DFT results

Ta(NH3)Cl4(ads) → Ta(NH2)Cl4(ads) + H(ads) on ε-TaN(10-11) (N termination)
functional: rev-vdW-DF2
d(N–H) at the transition state for the bond being cleaved: 1.49 angstrom
transition-state imaginary-mode wavenumber with immobile slab atoms, sign dropped: 1349 cm-1
q_ads(TS), net Bader charge: -0.88 e
zero-point energy contribution to the forward activation barrier: -0.23 eV